bilayer of MoSiGeN4 (N-Ge-N-Mo-N-Si-N from the bottom) on MoSi2N4 midway between AbBcBbA BaAcAaB and AbBcBbA CbBaBbC stacking, site letters run upward, cations lowercase and anions uppercase, layers constrained to equal in-plane lattice constants
functional: r2SCAN+rVV10
remark: not checked against measurements
energy of this stacking minus that of AbBcBbA BaAcAaB stacking: 33.50 meV per unit cell
distance from the top atomic plane of the lower layer to the bottom atomic plane of the upper layer: 3.018 Å
electrostatic potential of the top vacuum region relative to the bottom one: 583.7 mV

bilayer of MoSiGeN4 (N-Ge-N-Mo-N-Si-N from the bottom) on MoSiGeN4 (N-Si-N-Mo-N-Ge-N from the bottom) in AbBcBbA AcCbCcA stacking, registry given bottom first, anions in caps
functional: r2SCAN+rVV10
remark: not checked against measurements
energy of this stacking minus that of AbBcBbA BaAcAaB stacking: 89.50 meV per unit cell
distance from the top atomic plane of the lower layer to the bottom atomic plane of the upper layer: 3.381 Å